Simulation summary

| formula | space group | system | theory | remark | ⁹⁵Mo nuclear quadrupole coupling constant [MHz] | quadrupolar asymmetry parameter ηQ |
|---|---|---|---|---|---|---|
| bixbyite In2O3 | Ia-3 | Mg on In's site next to Mo on In's site, charge +1, spin 1/2, on the In site with 6 O at a mean 2.18 Å and the In site with 6 O at a mean 2.19 Å, about C1 symmetry, nucleus: Mo with 6 O at 1.81 to 2.20 Å, part of the defect and with the most spin | HSE06 | not checked against measurements | -4.43 | 0.36 |